Compound	Symmetry	Functional	Result	experiment
orthorhombic W$_{2}$SeS$_{3}$	Cmce	r2SCAN meta-GGA	ρ 7.59 g cm⁻³; signed distance to the hull of all other phases (positive above) 0 meV atom⁻¹; energy of cohesion 5.39 eV per atom	-
cubic K$_{3}$Ca$_{12}$Bi$_{4}$Se$_{3}$I$_{3}$Br$_{6}$	Pm$\bar{3}$n	HSE06 hybrid DFT	calculated min. direct gap 2.26 eV	-
monoclinic W$_{4}$IrB$_{4}$	C2/m	r2SCAN meta-GGA	ΔH$_{f}$ -0.33 eV per atom	-
tetragonal CuZnAl$_{2}$Si$_{3}$BN$_{8}$	P$\bar{4}$	HSE06 hybrid DFT	calculated VBM–CBM gap 3.79 eV	-
tetragonal Hg$_{2}$CdZnTe$_{4}$	I$\bar{4}$2m	r2SCAN+rVV10	ΔH$_{f}$ -0.34 eV per atom	-
tetragonal cadmium(II) iodide (CdI$_{2}$)	P4$_{2}$/nmc	r2SCAN+D4	ΔH$_{f}$ -0.71 eV per atom	CdI2 (CdI2 type, P-3m1): formation enthalpy = -48 kcal/mol (298 K)
Ba2MgTeO6	P-3m1	r2SCAN meta-GGA	G 71 GPa; Young's modulus of elasticity 177 GPa	-
(110) tetragonal NaCuAl$_{2}$Te$_{4}$ surface	I$\bar{4}$	r2SCAN+rVV10	specific surface energy 0.41 J m-2	-